DFT results

Within r2SCAN meta-GGA, Mg at the Σ5 (001) twist grain boundary in fcc Rh (substituting on the most compressed Rh site, one solute atom per 0.72 nm²) (remark: this method missed its lab check) is found to have an E_seg relative to a substitutional site in bulk Rh (negative if bound) of 0.00 eV.